Calculations on Ir(211): BH$_{2}$OC(CF$_{3}$)(CHC(CF$_{3}$)(O))* -> BHOC(CF$_{3}$)(CHC(CF$_{3}$)(O))* + H* with harmonic transition-state theory on r2SCAN+rVV10//rev-vdW-DF2 (remark: the same calculation in rev-vdW-DF2 missed its lab check on barriers; the barrier may be far too high, as the path may not begin at the reactant's lowest pose) yield a 300 °C reverse rate constant per site at unit coverages, log10(k/s⁻¹) of 2.7 and a log10 of the reactive uptake coefficient per gas-surface collision at T = 300 °C of 0.0.

With r2SCAN on r2SCAN+rVV10 geometries, we obtain for the reaction Si-N + H2O → Si-OH + H-N of one molecule with one Si-N bond in silicon-rich hydrogenated amorphous silicon nitride (SiN:H) with 13% H (modelled as Si52N56H16) (at one 1.81 Å bond picked for a low product, with the attacked Si bonded to 1 H, 2 N and 1 Si, and the leaving N to 3 Si at angles of 107° and 133° to the bond) (remark: the same calculation in r2SCAN+rVV10 missed its lab check on reaction energies; the glass is a bond-switching model; includes a lasting rearrangement of the glass) a product-state energy with the free molecule plus empty glass as the zero of energy (negative = more stable) of -1.06 eV.

With RPBE//rev-vdW-DF2, we obtain for the surface reaction SiF$_{2}$I$_{2}$* → SiF$_{2}$I* + I* on the Si-terminated MnP-type RhSi(011) surface (axes b < a < c) (remark: the reactant is unbound in this method, so this means little) a forward activation barrier from the adsorbed reactant of 0.26 eV.

With r2SCAN+rVV10, we obtain for Ni on B's site in h-BN in P63/mmc an unpaired electron number in the q = -1 state of 2, an unpaired electron number in the q = -2 state of 1, a Ni local moment for q = -1 (PAW sphere) of 1.35 Bohr magnetons and a Ni local moment for q = -2 (PAW sphere) of 0.84 Bohr magnetons.

Calculations on a Se-for-O substitution in monoclinic HfO$_{2}$ (O site, CN = 3 (Hf), d$_{avg}$ = 2.08 Å, M = 1 μB (q = +1), 0 μB (q = 0)) with r²SCAN (remark: it has rearranged away from the named sites; one charge is never the lowest (negative U); the host also self-traps holes; such energies were too low in their lab check) yield a vertical emission energy for radiative capture of a hole by the defect in charge state 0 of 0.41 eV and a vertical photoionisation energy for hole release from charge state +1 of 2.40 eV.

With r2SCAN ΔSCF on r2SCAN+rVV10 geometries, we obtain for a surface Mo atom (bonded to 2 O and 10 Mo, and to Cl of the adsorbate; 1.1 Å below the adsorbate-free surface's top heavy atom) beside reacted SiH2Cl2 (split into ClH2Si (on O) and Cl (on Mo)) on Mo(110), with half a layer of O in threefold hollows (2×1) (coverage 0.89 per nm²) (remark: its lab check passed, but had no case like this; other products may be lower) a Mo 3d5/2 BE (vs. E$_{F}$, one-point calibration to experiment) of 228.31 eV, a ΔE$_{B}$(Mo 3d5/2) relative to the substrate line of 0.41 eV, a Mo 3d5/2 BE shift from the substrate line (initial-state part only) of 0.55 eV and a final-state term of ΔE$_{B}$(Mo 3d5/2) relative to the substrate peak of -0.14 eV.

Calculations on perovskite-type SrTiO$_{3}$ in which barium replaces 1 of the strontium atoms in 4 formula units ((001) film at -3% biaxial strain, space group Cmm2, pseudocubic axes a ≤ b) with GGA-PBEsol (remark: the same calculation in r2SCAN+rVV10 missed its lab check; for one orientation of the dopants; the cell is polar, so this may be a frozen ferroelectric's response; r2SCAN+rVV10 missed a lab check of how strain shifts anatase's soft mode; omits the quantum motion that keeps real SrTiO3 non-polar) yield an ω$_{soft}$ (E ∥ a) of 165 cm^-1, a frequency of the b-polarised soft phonon of 74 cm^-1, a soft-mode frequency along the c axis of 86 cm^-1, a soft-mode dielectric strength normalised to the sum over all polar phonons (E ∥ a) of 0.12, a soft-mode share of the b-axis lattice permittivity of 0.30 and a fractional soft-mode contribution to ε$_{ion}$ along c of 0.38.

With r2SCAN+rVV10, we obtain for an isolated slab with 2 metal-atom layers built from bulk ferroelectric Pca21 Hf$_{0.5}$Zr$_{0.5}$O$_{2}$ in the (001) orientation (2 F in place of one O at a substitution density of 2 per 26 Å² on each surface, polar axis [001], Hf and Zr occupying alternate planes, face polarity assigned from the original cut) (remark: not checked against measurements; the film left that phase as it relaxed, and what it became depends on the search) a mean bond length of fluorine with 2 cation neighbours on the negatively polarised face of 2.11 angstrom, an avg. F Bader charge (bound to 2 cations, negative polar face) of -0.74 e, a mean bond length of oxygen with 3 cation neighbours on the negatively polarised face of 2.07 angstrom and an avg. O Bader charge (bound to 3 cations, negative polar face) of -1.28 e.

Calculations on the acid dissociation NH$_{4}$⁺ ⇌ NH$_{3}$ + H⁺ in water with r2SCAN-D4/SMD//B3LYP-D4 with 12 explicit outer waters (remark: the method's mean absolute error on like measurements is 2.0 log units) yield a pKa value at 25 °C of 6.6.

Calculations on an O atom (bonded to 3 Ga at 1.80 to 1.98 Å) in a-In-Ga-O (cation ratio In:Ga = 1:5) (no defects, quench #2) with r²SCAN (remark: such values missed their lab check; a learned potential made the glass) yield a ¹⁷O NMR quadrupolar coupling parameter C_Q of 4.67 MHz and an EFG tensor asymmetry of 0.47.

With r²SCAN, we obtain for a substitutional Ga atom in cubic Nb in Im$\bar{3}$m a ΔV$_{rel}$, 216-site supercell of -3.4 Å^3, a d$_{min}$(defect–Nb) of 2.87 angstrom and a Bader charge of the Ga defect atom of -0.86 e.

Calculations on the H–H complex (H$_\text{i}$–H$_\text{i}$) in sinoite (Si$_{2}$N$_{2}$O) (charge +1, spin 1/2, about C1 symmetry, nucleus: O with 2 Si at 1.62 to 1.63 Å, 2.42 Å from the atom with the most spin) with HSE (remark: this charge is never the stable one) yield a ¹⁷O isotropic hyperfine coupling constant of -16.3 MHz, an axial component of the ¹⁷O hyperfine tensor, (A∥ − A$_{iso}$)/2 of -4.04 MHz, a ¹⁷O quadrupolar coupling constant C$_{Q}$ of -5.31 MHz, an asymmetry parameter of the electric-field-gradient (EFG) tensor of 0.17, a spin density integrated over the atom's Voronoi cell of 0.022 electrons and a net s-electron spin within the atom's projector augmented-wave sphere of 0.002 electrons.

Calculations on an isolated pair of neutral Xe and Pb atoms (lowest electronic state found, relative to the separate atoms) with scalar-relativistic PBE0 (remark: not checked against measurements; lacks spin-orbit coupling, which matters here) yield an interaction energy ΔE$_{int}$ at 3.25 Å of -0.074 eV.

With HSE06 on r2SCAN geometries, we obtain for sulfur-doped GaAs (F-43m) with a dopant concentration of 6.9×10²⁰ atoms/cm³ (3.12% of the arsenic replaced) (neutral dopants arranged periodically, fixed undoped r2SCAN cell, without spin-orbit interaction) (remark: not checked against measurements) a height of the L valley above the bottom of the conduction band in the pure host of 0.411 eV and a change from undoped to doped in the band-edge-referenced energy of the L conduction valley of 0.112 eV.

Calculations on the dissociative attachment process e + TiF(OH)$_{3}$ → F⁻ + Ti(OH)$_{3}$ in the gas phase with CCSD(T)//ωB97X-D3(BJ) (remark: not checked against measurements) yield a minimum energy thermochemically required for the reaction at 0 K of 2.50 eV.

With RPBE + dilute-defect thermodynamics with r2SCAN vibrations, we obtain for a native Al interstitial in cubic OsAl in Pm$\bar{3}$m (aluminum split-interstitial pair centered on an aluminum lattice site, approx. ⟨110⟩-oriented) (remark: not checked against measurements; uses lower magnetic states in which it wasn't relaxed) a log10 c$_{eq}$ (per lattice site) at 400 °C, stoichiometric composition of -37.7, a log10 of the equilibrium defect site fraction (per lattice site) at 400 °C, 0.2 at.% Al excess of -35.7 and a log10 of the equilibrium defect site fraction (per lattice site) at 400 °C, 0.2 at.% Os excess of -39.7.